Calculated properties

La2Au7Al3 [P2/m], Pb substituting for Al (next to 2 Al and 6 Au), 1 in 6; DFT-PBEsol; density of states within about 0.4 eV of the Fermi energy 0.439 states/eV per atom
monoclinic ordered W<sub>0.875</sub>Mo<sub>0.125</sub>N [P2, no. 3], neutral vacancy on the W sublattice (site 4 of 4), 32-atom cell; DFT (r2SCAN); density of states within about 0.4 eV of the Fermi energy 0.438 states/eV per atom
orthorhombic Au<sub>2</sub>GaSn<sub>2</sub> [Cmc2<sub>1</sub>, no. 36], Al on the Ga site, 1 in 6; HSEsol; density of states within about 0.4 eV of the Fermi energy 0.227 states/eV per atom
TiPd2Zn3 [P4mm], Li substituting for Zn (next to 5 Pd, 1 Ti and 8 Zn), 1 in 12; hybrid DFT (HSE06); density of states within about 0.4 eV of the Fermi energy 0.338 states/eV per atom; spin polarization P close to the Fermi level 9.08 %; largest local spin magnetic moment μ<sub>spin</sub> 0.803 μB